Crystal; Space group; System; Theory; Remark; Emission width at 300 K (electron capture at charge +1) [eV]
3R-MoS2; R3m; interstitial Ru; DD-RSH-CAM; "a lower state may be missing; a charge may not be stable; this method missed its lab check on levels"; 0.16